We ran r²SCAN+rVV10 on a vacuum-separated HfO₂ (-111) slab containing 6 cation layers and constructed from the monoclinic structure (space group P21/c) (bare, doped with 1 Mg for Hf and 1 O vacancy per 44 Å² cell, dopants in the second cation layer) (remark: not checked against measurements; includes a move of the O vacancy to the surface) and found that its shortest Mg–V_O distance is 4.66 Å and its mean change in the vectors of bonds distant from the dopant sites is 0.04 Å.